Calculated properties

According to HSE06 hybrid DFT, YAgPo2 (space group P3m1) has a formation enthalpy of -0.86 eV atom⁻¹.